First-principles data

Zn6MgSr2 (P-3m1, #164)
functional: r2SCAN
heat of formation: -0.16 eV/atom